Calculated properties

According to r²SCAN, SrAl3 [P63/mmc] (remark: metallic, and in good metals electrons carry most of the heat) has a bulk over shear modulus of 1.56, a longitudinal sound speed of 5.73 km/s, a transverse sound speed of 3.37 km/s, a mean sound speed of 3.73 km/s, a Debye temperature of 397 K and a minimum lattice thermal conductivity of 0.88 W/(m K). According to HSE, AgIrS₂O₈ [C2/m] has a theoretical least direct gap of 3.64 eV, a theoretical band gap with spin-orbit coupling of 3.64 eV and a theoretical least direct gap with spin-orbit coupling of 3.64 eV. According to r²SCAN, Fe₆ScSi₆ [P6/mmm] (remark: metallic, and in good metals electrons carry most of the heat) has a bulk over shear modulus of 1.41, a longitudinal sound speed of 7.43 km/s, a transverse sound speed of 4.48 km/s, a mean sound speed of 4.96 km/s, a Debye temperature of 635 K and a minimum lattice thermal conductivity of 1.7 W/(m K). At the r²SCAN level, Fe₄VSc [F-43m] shows a mean Bader basin volume (Sc) of 10.5 Å³, a mean Bader basin volume (V) of 13.2 Å³ and a mean Bader basin volume (Fe) of 14.7 Å³. At the r²SCAN level, Ba3Zn2In2 [C2/m] shows a wavelength (dip in reflectance) of 570 nm and a reflectance (dip in reflectance) of 42 %. According to r²SCAN+rVV10, C₁₂H₂₁NO₃S [P2₁] has a hole mass (at 26° from a) of 3.2 m_e, a hole mass (at 3° from [101]) of 6.4 m_e and a hole mass (along b) of 14 m_e. According to r²SCAN, U2RuGa8 [P4/mmm] has a unscreened plasma energy of free electrons of 3.23 eV, a least unscreened plasma energy over polarisations of 2.45 eV, a lowest plasmon of 14.79 eV, a sunlight absorbed by an opaque piece of 42 %, a daylight through a 10 nm film of 20 % and a width of hyperbolic range of 0.00 eV. According to HSE, C18H12Br2O2 [P21] has a theoretical band gap of 2.57 eV. At the r²SCAN level, Pt₂RuSc₃Ge₃ [Amm2] shows an elastic constant (C11) of 227 GPa, an elastic constant (C12) of 120 GPa, an elastic constant (C13) of 110 GPa, an elastic constant (C22) of 256 GPa, an elastic constant (C23) of 105 GPa and an elastic constant (C33) of 264 GPa. At the r²SCAN+U level, WZn₂CuO₆ [P2₁/c] shows an electrons per atom (filled shells, O 2p) of 5.1 and a band centre from the valence band top (filled shells, O 2p) of -2.82 eV. At the r²SCAN level, Zn₆Ca₂Ge₃ [P-62m] shows a mean Bader basin volume (Ca) of 14.2 Å³, a mean Bader basin volume (Zn) of 16.9 Å³ and a mean Bader basin volume (Ge) of 25.1 Å³. At the r²SCAN level, Ti2NiRh5 [Pbam] shows an electrons per atom (filled shells, Ti 3d) of 2.8, a band centre from the Fermi level (filled shells, Ti 3d) of -2.46 eV, an electrons per atom (filled shells, Ni 3d) of 8.8, a band centre from the Fermi level (filled shells, Ni 3d) of -1.87 eV, an electrons per atom (filled shells, Rh 4d) of 8.2 and a band centre from the Fermi level (filled shells, Rh 4d) of -2.92 eV. According to r²SCAN, Cu₂LiAsSe₄ [I-42m] has a field gradient Vzz (Li) of 0.09 ×10²¹ V/m², a field gradient's asymmetry (Li) of 0.00, a quadrupole coupling size (Li) of 0.087 MHz, a highest NQR line (Li) of 0.044 MHz, a field gradient Vzz (Cu) of -0.59 ×10²¹ V/m² and a field gradient's asymmetry (Cu) of 0.00. According to r²SCAN, Pa₃ScN₆ [Cmc2₁] has a field gradient Vzz (Sc) of 6.96 ×10²¹ V/m², a field gradient's asymmetry (Sc) of 0.93, a quadrupole coupling size (Sc) of 37.0 MHz and a highest NQR line (Sc) of 7.19 MHz. According to r²SCAN, LaSr₅N₄ [C2/m] has a volume of 24.1 Å³/atom. According to r²SCAN+rVV10, Tl₅OCl₂F [Cmc2₁] has an electrons per atom (filled shells, Tl 6s) of 1.7, a band centre from the valence band top (filled shells, Tl 6s) of -3.95 eV, an electrons per atom (filled shells, Tl 6p) of 0.8, a band centre from the valence band top (filled shells, Tl 6p) of -3.21 eV, an electrons per atom (filled shells, O 2p) of 4.9 and a band centre from the valence band top (filled shells, O 2p) of -1.61 eV. According to r²SCAN+rVV10, the 121Sb Mössbauer spectrum of Sn₄AlSb₅ [R3m] has a mean isomer shift against InSb of -0.54 mm/s. According to r²SCAN+rVV10, Sn₃HgSbP [P2₁/m] has a states at the Fermi level of 0.30 per eV per atom. According to r²SCAN+rVV10, C₁₀H₁₀K₂O₈S₂ [P2₁/c] has a mean Bader charge (K) of 0.89 e, a mean Bader charge (H) of 0.30 e, a mean Bader charge (C) of -0.05 e, a mean Bader charge (O) of -1.38 e and a mean Bader charge (S) of 3.38 e. According to r²SCAN, ReScGe₂ [Pbam] has a mean Bader basin volume (Sc) of 10.9 Å³, a mean Bader basin volume (Re) of 19.0 Å³ and a mean Bader basin volume (Ge) of 18.2 Å³. According to r²SCAN, Na₂S₂O₈ [P-1] has an elastic constant (C44) of 22.5 GPa, an elastic constant (C55) of 23.2 GPa, an elastic constant (C66) of 21.3 GPa, an elastic constant (C14) of 2.1 GPa, an elastic constant (C15) of -3.4 GPa and an elastic constant (C16) of 3.5 GPa. According to r²SCAN+rVV10, PdY₈Te₄Se₃ [R-3m] has a states at the Fermi level of 0.41 per eV per atom. According to r²SCAN, TaGeSi [P3₂12] has a states at the Fermi level of 0.40 per eV per atom. According to r²SCAN, CuNi₃U₂Si₄ [P-4m2] has a nearest neighbours (Ni–Si) of 2.28 Å, a nearest neighbours (Cu–Si) of 2.37 Å and a nearest neighbours (U–Si) of 3.05 Å.